DFT-HSE06 predicts that F on O's site next to Ga on Zr's site in monoclinic ZrO2 [P21/c] (charge -1, spin 1/2, on the O site with 3 Zr at a mean 2.09 Å, about C1 symmetry, nucleus: O with 1 Ga at 2.04 Å and 3 Zr at 2.13 to 2.25 Å, 2.04 Å from the atom with the most spin) (remark: this charge is never the stable one) has an isotropic part of the ¹⁷O hyperfine tensor of -52.1 MHz, an electron–nuclear dipolar coupling constant T for ¹⁷O (A∥ = A_iso + 2T) of -3.87 MHz, a nuclear quadrupole coupling constant of ¹⁷O of -2.08 MHz, an electric field gradient asymmetry parameter of 0.24, a net unpaired spin inside the atomic Voronoi polyhedron of 0.036 electrons and a PAW-sphere s spin population of the atom of 0.006 electrons.
r2SCAN on HSE06 geometries gives the F_O-Ti_Hf associate in m-hafnium dioxide (charge -1, spin 1, on the O site with 3 Hf at a mean 2.08 Å, about C1 symmetry, nucleus: O with 2 Hf at 1.98 to 2.06 Å and 1 Ti at 2.13 Å, 2.13 Å from the atom with the most spin) (remark: in a test radical the isotropic part was over 25% off the all-electron value) an isotropic part of the ¹⁷O hyperfine tensor of 0.79 MHz and an electron–nuclear dipolar coupling constant T for ¹⁷O (A∥ = A_iso + 2T) of -0.57 MHz.
PBEsol on HSE06 geometries gives Ge on Al's site next to Zn on Al's site in α-Al2O3 [R-3c] (charge -1, spin 1/2, about C3 symmetry, nucleus: O with 4 Al at 1.83 to 2.00 Å, 4.24 Å from the atom with the most spin, mean of 3 alike) (remark: this charge is never the stable one) an isotropic part of the ¹⁷O hyperfine tensor of -7.94 MHz, an electron–nuclear dipolar coupling constant T for ¹⁷O (A∥ = A_iso + 2T) of -0.86 MHz, a nuclear quadrupole coupling constant of ¹⁷O of 2.04 MHz and a net unpaired spin inside the atomic Voronoi polyhedron of 0.006 electrons.
r2SCAN on HSE06 geometries gives Os on Si's site in alpha-quartz SiO2 [P3221] (charge +2, spin 1, about C2 symmetry, nucleus: O with 2 Si at 1.58 to 1.63 Å, 4.1 Å from the atom with the most spin, mean of 2 alike) (remark: the ground state is unsure; in a test radical the isotropic part was over 25% off the all-electron value) an isotropic part of the ¹⁷O hyperfine tensor of -1.11 MHz and an electron–nuclear dipolar coupling constant T for ¹⁷O (A∥ = A_iso + 2T) of -0.54 MHz.
DD-PBE0 on HSE06 geometries predicts that Pt_Hf in ordered Hf0.5Zr0.5O2 [Pc, No. 7] (polar orthorhombic phase, Hf and Zr in alternate (001) planes, charge -1, spin 1/2, about C1 symmetry, nucleus: O with 2 Zr at 2.06 to 2.16 Å and 1 Hf at 2.10 Å, 2.63 Å from the atom with the most spin) has an isotropic part of the ¹⁷O hyperfine tensor of -25.4 MHz, an electron–nuclear dipolar coupling constant T for ¹⁷O (A∥ = A_iso + 2T) of -6.93 MHz, a nuclear quadrupole coupling constant of ¹⁷O of -1.54 MHz and a net unpaired spin inside the atomic Voronoi polyhedron of 0.047 electrons.